formula  space group  system  functional  remark  step energy per repeat unit along the edge [meV]  E_step per unit length [meV/Å]
cubic AlNi  Pm-3m  surface step with line direction [1-11] on the (110) plane, no reconstruction, monolayer-high, from the (3 2 -1) vicinal surface with 5.8 Å wide terraces  RPBE on rescaled PBEsol geometries  the same calculation in r2SCAN+rVV10 missed its lab check  617  122.2